First-principles data

We ran r²SCAN+rVV10 on ordered Cd0.5Zn0.5SnAs2 (space group I-4, no. 82) and found that its net moment is 0.00 μB/atom.